DFT results

Task: estimate the r2SCAN meta-GGA result for hexagonal GdInO$_3$.
Answer: energy gain of the most stable spin configuration, collinear or otherwise, over ferromagnetic alignment 3 meV per magnetic atom

Task: estimate the r²SCAN+U result for wolframite-type MnMoO$_4$.
Answer: energy gain of the most stable spin configuration, collinear or otherwise, over ferromagnetic alignment 6 meV per magnetic atom